First-principles data

the reaction chd* → cyclo[CH2CHCHCHCHCH]* + H* on Ru(0001) precovered with 7.9 CO per nm², 1.02 nm² cell, chd: 1,3-cyclohexadiene by optB88-vdW//rev-vdW-DF2 (remark: the same calculation in rev-vdW-DF2 missed its lab check on clean surfaces' barriers; any barrier to entering the layer is left out) => transition-state energy relative to the gas-phase reactant -1.32 eV
step CH3OH* → CH2OH* + H* on hfac-precovered Rh(211) (1.7 hfac/nm²), 1.78 nm² cell, hfac: hexafluoroacetylacetonate by optB88-vdW//rev-vdW-DF2 (remark: the same calculation in rev-vdW-DF2 missed its lab check on clean surfaces' barriers; the layer has a lower arrangement that the search missed; the layer rearranges into a higher form than its reference, and a lower one may exist; the search may have missed a lower arrangement of the layer; any barrier to entering the layer is left out) => transition-state energy relative to the gas-phase reactant -0.58 eV